Crystal	Space group	Functional	Remark	DOS within ~0.4 eV of E_F [states/eV per atom]
orthorhombic WPdSi	Pnma	r²SCAN	doubtful: it relaxed to a cell whose proportions differ from the given one's by over 8%	0.470